Simulation summary

At the r2SCAN+rVV10 level, the reaction O-H* + O-GaMe2* → (O)2GaMe* + CH4 (later ligand exchange; following O-H* + GaMe3 → O-GaMe2* + CH4; the grafted Ga is bonded to one O and one OH of the surface) on hydroxylated rutile SnO2(110) with 4.7 terminal and 4.7 bridging OH groups per nm² (1.29 nm² supercell) (remark: not checked against measurements; other bonds change too; sensitive to the slab's thickness) shows a reaction energy (to the separated products) of 0.69 eV, a reaction energy (to the adsorbed products, before desorption) of 0.67 eV and a desorption energy of the gaseous product of 0.02 eV. At the r2SCAN ΔSCF on r2SCAN+rVV10 geometries level, an O atom (in C2H6AlO; bonded to H and Al; accepting an H bond from O) of the adsorbed product of the step O-AlEt2* + H2O → O-AlEt(OH)* + C2H6 (earlier: AlEt3 monomer binds at O-H and loses Et as C2H6) on α-cristobalite SiO2(101) with 4.9 Q³ silanols/nm² (coverage 0.61 × 10¹⁴ cm⁻²) (remark: not checked against measurements; the product may have lower forms) shows a core-level O 1s binding-energy shift (relative to O bonded to 2 H in gaseous H2O) of -2.22 eV, an initial-state part of the O 1s shift (relative to O bonded to 2 H in gaseous H2O) of -0.22 eV and a final-state (screening) part of the O 1s shift (relative to O bonded to 2 H in gaseous H2O) of -2.00 eV. According to r2SCAN+rVV10, Al–Si co-doped polar o-phase Hf0.5Zr0.5O2 (Pca2_1) with Al on 6.25% and Si on 3.12% of cation sites, compensated by vacancies on 1.56% of O sites (relaxed lattice parameters and positions (zero stress), one Zr15Hf14Al2SiO63 SQS, no configurational averaging) (remark: not checked against measurements; the polar phase is strongly distorted) has a calculated band gap (counting any defect levels) of 4.07 eV. At the r2SCAN level, Mn substituting for Co at the Σ11 (113)[1-10] symmetric tilt grain boundary in fluorite CoSi2 (substituting for Co 1.1 Å from the boundary plane, one solute atom per 0.94 nm²) (remark: not checked against measurements; the solute relaxes over 1 Å off that site) shows a segregation energy from a substitutional site in bulk CoSi2 (negative if bound) of -1.11 eV. At the RPBE at r2SCAN's lattice level, Sc on Hf's site next to interstitial H in HfZrO4 [Pc] (polar orthorhombic phase, Hf and Zr in alternate (001) planes, charge +1, C1 symmetry, local vibrational mode: the 2nd highest of 3, a bend or wag of H across its bond to O) shows a harmonic wavenumber of 951 cm-1. According to DD-PBE0 on HSE06 geometries, the Al(Si)–N(Si) complex in Si (charge -1, spin 1/2, about Cs symmetry, nucleus: Si with 4 Si at 2.33 to 2.35 Å, 2.33 Å from the atom with the most spin) has a net spin on the atom (in its Voronoi cell) of 0.026 electrons. At the PBEsol level, the band of the torsion of OH bonded to Hf (mixed with the Hf-O stretch of OH bonded to Hf; one mode per cell) at the reacting site before the step OH* + EtSH → SEt* + H2O on hydroxylated (-111)-oriented monoclinic HfO2 surface with 2.3 × 10¹⁴ terminal and 2.3 × 10¹⁴ bridging OH per cm² (1.3 nm² surface cell) (remark: such values missed their lab check in r2SCAN+rVV10) shows a harmonic wavenumber of 537 cm-1. At the HSE06 on r2SCAN geometries level, an O atom (bonded to 2 In and 1 Ga; 3.95 Å from the defect) at an O vacancy holding one H (charge +1; as H on metal; the missing O was bonded to 4 In; nearest metals In at 2.2 Å, In at 2.3 Å, In at 2.4 Å, In at 2.5 Å and In at 3.7 Å) in a-In-Ga-O (cation ratio In:Ga = 1:1) (remark: such values missed their lab check; a learned potential made the glass) shows a quadrupole coupling C_Q of ¹⁷O of 5.78 MHz.